DFT results

orthorhombic Ca2MnO3 (Pmmn, orthorhombic) | r²SCAN+U | net magnetic moment μ: 0.0 μB per atom